At the SevenNet-l3i5 (machine-learned potential) level, Ag substituting for Al (site 3 of 4) in Al9 Co1 Mo1 Nb1 (space group P312) (substituted fraction x = 1/27) shows a substitution energy E<sub>sub</sub> of 0.9 eV.
At the DFT (PBEsol) level, Ca substituting for Au (next to 10 Au and 2 Sn) in ζ′-Au<sub>5</sub>Sn (substituted fraction x = 1/20) shows a substitution energy E<sub>sub</sub> of -1.7 eV.
According to r²SCAN+rVV10, Sn substituting for Si in orthorhombic ZnSiN<sub>2</sub> (substituted fraction x = 1/8) has a substitution energy E<sub>sub</sub> of 4.2 eV.
At the PET-OMat-S+D3(BJ) (machine-learned potential) level, Ru substituting for Ir in Ir1 Mg1 Ta1 Zn1 (space group F-43m) (substituted fraction x = 1/8) shows a substitution energy E<sub>sub</sub> of 0.9 eV.
According to r²SCAN-L, Pt substituting for Ag in Ag1 S3 Ta1 (space group Cmcm) (substituted fraction x = 1/6) (remark: doubtful: it includes the strain energy of another functional's geometry) has a substitution energy E<sub>sub</sub> of 1.1 eV.
At the DFT (PBEsol) level, Au substituting for Ni in Mg1 Ni1 Si1 (space group P4/nmm) (substituted fraction x = 1/8) shows a substitution energy E<sub>sub</sub> of 1.0 eV.
At the SevenNet-l3i5 (machine-learned potential) level, Sc substituting for Y in Au1 In3 Ni2 Y3 (space group P31m) (substituted fraction x = 1/9) shows a substitution energy E<sub>sub</sub> of 0.3 eV.
At the DFT (LDA) level, I substituting for Cl in Ag2 Br1 Cl1 (space group I-42d) (substituted fraction x = 1/8) (remark: doubtful: it includes the strain energy of another functional's geometry) shows a substitution energy E<sub>sub</sub> of 0.1 eV.
According to DFT (LDA), Pb substituting for Ge in Ge1 Si3 Sn4 (space group Amm2) (substituted fraction x = 1/4) (remark: doubtful: it includes the strain energy of another functional's geometry) has a substitution energy E<sub>sub</sub> of 0.8 eV.
At the hybrid DFT (HSE06) level, Pb substituting for As in As1 Ba2 (space group I4/mmm) (substituted fraction x = 1/10) shows a substitution energy E<sub>sub</sub> of 1.2 eV.
At the r²SCAN+SOC level, Cu substituting for Pd (13-fold site) in Pd3B (space group Pnma) (1 in 24) (remark: doubtful: it includes the strain energy of another functional's geometry) shows a substitution energy E<sub>sub</sub> of 0.4 eV.
At the DFT (r2SCAN) level, Na substituting for Mg in Mg1 O3 V1 (space group Cmcm) (substituted fraction x = 1/6) shows a substitution energy E<sub>sub</sub> of 2.2 eV.
According to vdW-DF3-opt1, As substituting for Ta in 2H-TaS<sub>2</sub> (space group P6<sub>3</sub>/mmc) (substituted fraction x = 1/8) (remark: doubtful: it includes the strain energy of another functional's geometry) has a substitution energy E<sub>sub</sub> of 4.4 eV.
According to PET-OMat-S (machine-learned potential), Pb substituting for Al (site 1 of 2) in In3Al2P5 (space group Cm) (1 in 6) has a substitution energy E<sub>sub</sub> of 1.8 eV.
According to PET-OMAD-S (machine-learned potential), Hf substituting for Nb in Ge1 Nb2 (space group I4/mcm) (substituted fraction x = 1/16) has a substitution energy E<sub>sub</sub> of -0.4 eV.
At the PET-OMat-S (machine-learned potential) level, Pb substituting for Ga (5-fold site) in Ga6 Pu1 (space group P4/nbm) (substituted fraction x = 1/24) (remark: not the ground state) shows a substitution energy E<sub>sub</sub> of 1.0 eV.